We ran r2SCAN+rVV10 with PBEsol's Born charges and ε∞ on rutile TiO2 ((101) film strained 50% of the way to the lattice of WO2, space group P1, the ideal rutile cell's axes, single domain at 0 K and fixed strain) (remark: this method missed its lab check; its symmetry isn't settled; undoped rutile TiO2 comes out much too soft) and found that its lowest principal static permittivity is 125, its middle principal static permittivity is 177 and its highest principal static permittivity is 358.
When rutile TiO2 with 1 Ta for Ti and 1 N for O in 8 formula units (lowest arrangement found, stress-free, space group Cm, the ideal rutile cell's axes a ≤ b, single domain at 0 K and fixed strain) is calculated with DFT (LDA) (remark: the same calculation in r2SCAN+rVV10 missed its lab check; undoped rutile TiO2 comes out much too soft), the lowest principal static permittivity is 114, the middle principal static permittivity is 126 and the highest principal static permittivity is 165.
We ran DFT (LDA) on perovskite SrTiO3 with 1 Nb for Ti and 1 N for O in 4 formula units (lowest arrangement found, stress-free, space group P4, pseudocubic axes a ≤ b ≤ c, single domain at 0 K and fixed strain) (remark: the same calculation in r2SCAN+rVV10 missed its lab check; functionals disagree on whether it's polar; the cell is polar, so this may be a frozen ferroelectric's response; omits the quantum motion that keeps real SrTiO3 non-polar) and found that its lowest principal static permittivity is 56.7, its middle principal static permittivity is 265 and its highest principal static permittivity is 265.
When perovskite SrTiO3 with 2 interstitial H and 1 Sr vacancy in 8 formula units (lowest arrangement found, stress-free, space group Pm, pseudocubic axes a ≤ b ≤ c, single domain at 0 K and fixed strain) is calculated with r2SCAN+rVV10 with PBEsol's Born charges and ε∞ (remark: this method missed its lab check; the cell is polar, so this may be a frozen ferroelectric's response; omits the quantum motion that keeps real SrTiO3 non-polar), the lowest principal static permittivity is 35.7, the middle principal static permittivity is 109 and the highest principal static permittivity is 182.